First-principles data

We ran LDA on CO2 (P42/mnm) (remark: doubtful: it includes the strain energy of another functional's geometry) and found that its relative energy E_rel (reference: Pa-3 structure) is 6.85 meV per atom.